Computed values

[DFT (LDA)] CaY2S3O (Cm, #8): calculated E_g = 2.2 eV
[DFT-PBEsol] CsCl2 (C2/m, #12), on the lattice of CsBr2: calculated E_g = 2.7 eV
[DD-RSH-CAM+SOC] SnHf3O8 (Immm, #71): calculated E_g = 5.9 eV
[vdW-DF2] RuNi2Ge4 (R-3m, #166): calculated E_g = 0.0 eV